{"formula": "ordered AlSb0.75As0.25", "sg": "P-43m, no. 215", "case": "Si_i, ordered alloy", "xc": "r2SCAN+rVV10", "nearest-neighbour Si–Al distance, charge state +2 [angstrom]": 2.87}